Computed values

DFT-r2SCAN gives the (C<sub>As</sub> + C<sub>As</sub>) complex in CuAu-type InGaAs<sub>2</sub> (In and Ga in alternate (001) planes (the real alloy is mostly random), charge +2, C1 symmetry, atom: one of the defect's two C, with 1 C and 1 Ga as neighbours) a bond angle C-C-Ga of 130 degrees.